Calculated properties

r²SCAN+rVV10 gives NaLuSe2 (R-3m) a sodium electric field gradient (Vzz) of -0.137 ×10²¹ V/m², a quadrupole asymmetry parameter for sodium of 0.00, a size of the Na NMR quadrupolar coupling CQ of 0.345 MHz, a highest ν_NQR(Na) of 0.172 MHz, a lutetium electric field gradient (Vzz) of 0.85 ×10²¹ V/m² and a quadrupole asymmetry parameter for lutetium of 0.00.
r2SCAN predicts that InPd8Mn2 (C2/m) has an enthalpy of formation of -0.42 eV/atom.
r²SCAN+rVV10 gives RbMnPuS3 (Cmcm) an average volume per atom of 26.5 A^3/atom.
r2SCAN gives V2TiAs3 (Pmc21) a Ti 3d contribution to N(EF) in states per eV per Ti atom of 0.49, a V 3d contribution to N(EF) in states per eV per V atom of 0.38, an As 4s contribution to N(EF) in states per eV per As atom of 0.003 and an As 4p contribution to N(EF) in states per eV per As atom of 0.087.
HSE06 predicts that NbTa9O25 (I-4) has a calculated minimum vertical gap between the valence and conduction bands of 4.43 eV, a calculated Eg (with SOC) of 4.36 eV and a calculated lowest direct energy gap with spin–orbit effects of 4.41 eV.
r²SCAN+U predicts that VSb3P6O24 (R3) has a C11 of 135 GPa, a C12 of 21.4 GPa, a C13 of 53.3 GPa, a C33 of 117 GPa, a C44 of 56.5 GPa and a C14 of -9.2 GPa.
r2SCAN predicts that Sr5Pa3O12 (P-62m) has a fractional change in magnetic moment per fractional change in volume of 0.20 and a bulk modulus under hydrostatic loading of 94.5 GPa.
r²SCAN+rVV10 gives Th2Tl3KTe6 (C2/m) a number of 5f electrons per thorium atom in filled states of 0.6, a Th 5f-band center vs. VBM (occupied states) of -1.46 eV, a number of 5s electrons per tellurium atom in filled states of 1.7, a Te 5s-band center vs. VBM (occupied states) of -10.52 eV, a number of 5p electrons per tellurium atom in filled states of 4.5 and a Te 5p-band center vs. VBM (occupied states) of -2.03 eV.
r²SCAN+rVV10 predicts that C6H5N2Cl (P-1) has an elastic shear modulus of 4.6 GPa, a Young's modulus of 12.5 GPa, a transverse contraction ratio of 0.35, a crystal density of 1.49 g cm⁻³, a bulk modulus under hydrostatic loading of 13.2 GPa and a universal elastic anisotropy (AU) of 3.8.
r²SCAN+rVV10 predicts that Mg(H2PO4)2·2H2O (P21/c) has a bandgap pressure coefficient αP of 98.6 meV/GPa, a calculated change in band gap per unit volumetric strain of -4.70 eV, a calculated direct-gap volume deformation potential aV of -4.81 eV and a bulk modulus under hydrostatic loading of 47.7 GPa.
r²SCAN+U predicts that PuBaO2 (R-3m) has a shortest Pu–O bond length of 2.43 Å and a shortest Ba–O bond length of 2.84 Å.
r²SCAN+rVV10 gives InBa2Te4 (P-1) an E(VB) − E(VB−1) of 0.00 eV.
HSE06 predicts that VGaS2 (P-6m2) has a calculated energy band gap of 0.00 eV.
r2SCAN predicts that NaCu(CO3)2 (R-3) has an enthalpy of formation of -1.37 eV/atom.
r2SCAN predicts that Cu3NiLa3 (Imm2) has an unscreened Drude plasma frequency ħω_p of 3.35 eV, a lowest bare plasma energy over all polarisations of 2.83 eV, an energy of the lowest plasmon mode of 11.58 eV, a Q_LSP (−ε′/ε″) at 633 nm of 0.44, a total solar absorptance of an opaque surface of 37 % and a luminous transmittance T_lum for a 10 nm thin film of 30 %.
r²SCAN+rVV10 gives ScHgRbCl6 (P-31c) a calculated minimum vertical gap between the valence and conduction bands of 3.15 eV and a calculated Eg (with SOC) of 3.11 eV.